crystal, space group, system, theory, remark, result
Cd3 Hg2 S2 Te3, "Imm2, no. 44", -, Stillinger-Weber (force field), -, shear modulus (Hill average) 21.13 GPa; Young's modulus (Hill average) 55.27 GPa; Poisson's ratio (Hill average) 0.308; longitudinal speed of sound in a polycrystal 3.405 km/s; transverse speed of sound in a polycrystal 1.795 km/s; elastic Debye temperature 192.3 K
Be1 Hg1 Se3 Zn1, "Imm2, no. 44", on the lattice of BeHgZnS3, HSE06, without LO-TO splitting, highest zone-center phonon frequency 569 cm⁻¹